First-principles data

DFT (r2SCAN) run on Mg2TeSe (R3m), (11-20) face finished: r2SCAN-calculated energy of nondissociative adsorption of H2 = -0.11 eV
DFT (r2SCAN) run on BaCo2P2 (I4/mmm), (103) surface finished: r2SCAN-calculated energy of nondissociative adsorption of H2 = -0.21 eV
DFT (r2SCAN) run on geikielite (magnesium titanate), (10-14) face finished: r2SCAN-calculated energy of nondissociative adsorption of H2 = -0.14 eV
DFT (r2SCAN) run on MnHfSi (Pnma), (101) face finished: r2SCAN-calculated energy of nondissociative adsorption of H2 = -0.36 eV
DFT (r2SCAN) run on SnGa2MgAs4 (I-42m), (102) face finished: r2SCAN-calculated energy of nondissociative adsorption of H2 = -0.09 eV
DFT (r2SCAN) run on α-ThSi2-type lanthanum digermanide, (105) face finished: r2SCAN-calculated energy of nondissociative adsorption of H2 = -0.14 eV
DFT (r2SCAN) run on orthorhombic strontium bismuth niobate, (110) face finished: r2SCAN-calculated energy of nondissociative adsorption of H2 = -0.11 eV
DFT (r2SCAN) run on WSrBa2O6 (C2/m), (010) face finished: r2SCAN-calculated energy of nondissociative adsorption of H2 = -0.16 eV
DFT (r2SCAN) run on Nb2TiC2 (C2/c), (10-1) face finished: r2SCAN-calculated energy of nondissociative adsorption of H2 = -0.22 eV
DFT (r2SCAN) run on zinc blende magnesium selenide, (110) face finished: r2SCAN-calculated energy of nondissociative adsorption of H2 = -0.13 eV
DFT (r2SCAN) run on PbBaOTe (Pnma), (001) face finished: r2SCAN-calculated energy of nondissociative adsorption of H2 = -0.06 eV
DFT (r2SCAN) run on Mg4Se3S (R3m), (11-20) face finished: r2SCAN-calculated energy of nondissociative adsorption of H2 = -0.14 eV
DFT (r2SCAN) run on Ho3TlTe2 (Immm), (103) face finished: r2SCAN-calculated energy of nondissociative adsorption of H2 = -0.28 eV
DFT (r2SCAN) run on TiPbO4 (P2/c), (11-1) face finished: r2SCAN-calculated energy of nondissociative adsorption of H2 = -0.11 eV
DFT (r2SCAN) run on orthorhombic Y3Ge5, (031) face finished: r2SCAN-calculated energy of nondissociative adsorption of H2 = -0.21 eV
DFT (r2SCAN) run on HgNi2Y6 (Immm), (100) face finished: r2SCAN-calculated energy of nondissociative adsorption of H2 = -0.18 eV
DFT (r2SCAN) run on RuEuPrH6 (F-43m), (111) face finished: r2SCAN-calculated energy of nondissociative adsorption of H2 = -0.11 eV
DFT (r2SCAN) run on stannite copper magnesium tin sulfide, (102) face finished: r2SCAN-calculated energy of nondissociative adsorption of H2 = -0.14 eV
DFT (r2SCAN) run on rhombohedral LaAlO3 (R-3c), (11-20) surface finished: r2SCAN-calculated energy of nondissociative adsorption of H2 = -0.10 eV
DFT (r2SCAN) run on tetragonal calcium titanate (I4/mcm), (001) face finished: r2SCAN-calculated energy of nondissociative adsorption of H2 = -0.20 eV
DFT (r2SCAN) run on RuMgO4 (P2/c), (010) face finished: r2SCAN-calculated energy of nondissociative adsorption of H2 = -0.13 eV
DFT (r2SCAN) run on VZrGe (I4/mmm), (001) face finished: r2SCAN-calculated energy of nondissociative adsorption of H2 = -0.30 eV
DFT (r2SCAN) run on Ga2Mg4Y (Cmmm), (131) face finished: r2SCAN-calculated energy of nondissociative adsorption of H2 = -0.19 eV
DFT (r2SCAN) run on zinc metavanadate (ZnV2O6) (C2/m), (201) face finished: r2SCAN-calculated energy of nondissociative adsorption of H2 = -0.13 eV